Computed values

## KNa₂O(OH) (I4mm), H vacancy, in the growth that favours it most
r²SCAN with HSE06 band edges results
remark: further charges may be stable
defect formation energy at the valence band maximum (q = 0): 0.30 eV
defect formation energy at the valence band maximum (q = -1): 2.06 eV

## SbAsTeSe₂ (R3m), Ge substitutional on As, in the growth that favours it most
r²SCAN+rVV10 with HSE06 band edges results
defect formation energy at the valence band maximum (q = 0): 0.45 eV
defect formation energy at the valence band maximum (q = -1): 0.45 eV

## Ruddlesden–Popper Ba₃Zr₂O₇, Al substitutional on Zr, in the growth that favours it most
r²SCAN with HSE06 band edges results
remark: further charges may be stable
defect formation energy at the valence band maximum (q = +1): 0.70 eV
defect formation energy at the valence band maximum (q = 0): 1.44 eV
defect formation energy at the valence band maximum (q = -1): 2.60 eV

## Te2SO7 (Pmn21), Sb on Te's site, in the growth that favours it most
r²SCAN+rVV10 with HSE06 band edges results
remark: further charges may be stable; The perfect crystal gains by a distortion that a defect or a carrier set off in another calculation, so it is probably unstable at 0 K, and these numbers are for the undistorted form
defect formation energy at the valence band maximum (q = +1): -0.85 eV
defect formation energy at the valence band maximum (q = -1): 2.27 eV